Calculated properties

formula & space group & case & functional & result \\
\hline
MgZnSn2Se4 & Pm & 2 + 2 superlattice & GGA-PBEsol & mean interatomic distance between zinc and its 4 nearest neighbouring atoms 2.485 Å; mean interatomic distance between magnesium and its 4 nearest neighbouring atoms 2.586 Å \\
Zn3SSeTe & Cm & - & GGA-PBE & mean interatomic distance between zinc and its 4 nearest neighbouring atoms 2.510 Å \\